According to PBE, the (010) surface plane of B2CoNi (Amm2, orthorhombic) (4.4 Å thick layer) has an electron work function of 4.82 eV.

At the optB88-vdW level, a substitutional phosphorus impurity at the sulfur site in SSeW (P-3m1, trigonal) (on 1 of 8 sublattice sites) (remark: doubtful: it includes the strain energy of another functional's geometry) shows a substitution energy of 1.76 eV.

According to SevenNet-0 (machine-learned potential), MoGeSi (I4mm) has a lowest optical-branch frequency at the BZ center (negative for an imaginary mode) of 120.5 cm-1.

According to r2SCAN, the (10-10) surface plane of C3Hf2Zr (P-3m1, trigonal) (8.5 Å thick layer) has a density of states within about 0.2 eV of the Fermi energy of 0.608 states/eV per atom.